{"compound": "Cs2Nb3Sn5I", "space_group": "#187", "method": "DFT (r2SCAN)", "remark": "the magnetic order is undecided", "maximum local magnetic moment [Bohr magnetons]": 0.10, "μ_0M_s [T]": 0.01, "modulus of the electron spin polarization P(EF) [%]": 3, "energy advantage of parallel spin alignment over the best alternative arrangement [meV per magnetic atom]": 3}